Calculated properties

Task: estimate the DFT (PBEsol) result for the point defect Rh_Al⁰ in Al2 Pt1 Rh1 (space group Cmmm, orthorhombic) (pure-element reservoirs, 32-atom supercell).
Answer: formation energy 1.39 eV

Q: What does SCAN+rVV10 give for As1 Cr1 Te1(100) (space group Pca2_1, orthorhombic) (thickness t = 9.4 Å) (remark: doubtful: it includes the strain energy of another functional's geometry)?
A: The surface energy is 0.88 J/m2.